BiNaS2 (R3m), R3m atomic arrangement with 55% mixed pairs | GGA-PBEsol | energy relative to the R3m order with 40% unlike pairs: 25.22 meV/atom